compound & system & functional & q$_{Bader}$(Ge) averaged over 4 atoms 2.4 Å from the defect center [e] & q$_{Bader}$(Ge) averaged over 11 atoms 4.0 Å from the defect center [e] \\
\hline
diamond-cubic Ge & point defect $\mathrm{Si_{Ge}}$, at the measured lattice, charge 0 & DFT-r2SCAN & -0.09 & 0.00 \\